We ran rMS-RPBEl on VCr8 in I4/mmm (remark: doubtful: it includes the strain energy of another functional's geometry) and found that its formation energy is 0.08 eV per atom.
When LiAgIn4Se6I2 in P1 is calculated with PET-MAD-S 1.6 (machine-learned potential), the formation energy is -0.77 eV per atom.
We ran HSE06 hybrid DFT on Sc4LiAg3Se8 in I-4 and found that its formation energy is -1.39 eV per atom.
We ran rev-vdW-DF2 on ZnCdSn2As4 in I-4 and found that its formation energy is -0.11 eV per atom.
When Mg3RuRh2Sn3 in P-62m is calculated with rMS-RPBEl (remark: doubtful: it includes the strain energy of another functional's geometry), the formation energy is -0.40 eV per atom.
We ran DFT (PBEsol) on Sc2BiSbS4 in C2 and found that its formation energy is -1.25 eV per atom.
We ran DFT (PBEsol) on Sr7Ca3 in P-1 and found that its formation energy is 0.01 eV per atom.
We ran DFT (PBEsol) on Be6Hg2Mg3ZnTe12 in Cm and found that its formation energy is -0.35 eV per atom.
When ZrMoN in P4/nmm is calculated with DFT (PBEsol), the formation energy is -1.26 eV per atom.
We ran HSE06 hybrid DFT on lithium orthotantalate in Pmn21 and found that its formation energy is -2.58 eV per atom.
When Sr3Hf2O7 in Ccce is calculated with r2SCAN meta-GGA, the formation energy is -3.53 eV per atom.
We ran OFR2 on Co2Ir3Al5 in C2/m (remark: doubtful: it includes the strain energy of another functional's geometry) and found that its formation energy is -0.81 eV per atom.